Calculated properties

Magnéli phase Ti4O7 was studied in r²SCAN, where its calculated density equals 4.34 g/cc, its energy above the convex hull of competing phases equals -3 meV/atom, its atomisation energy per atom equals 6.78 eV/atom and its density of states at the Fermi energy equals 0.25 per eV per atom. Measurements on Ti4O7 (P-1) find a density of 4.32 g/cm³ (room-temperature triclinic, 298 K, X-ray density) and a cohesive energy of 6.5843 eV per atom (triclinic, 0 K).

Within r²SCAN+rVV10, the (010) orthorhombic Tl2Cu2SnTe4 surface [Fmm2] is found to have a surface energy of 0.3 J/m^2.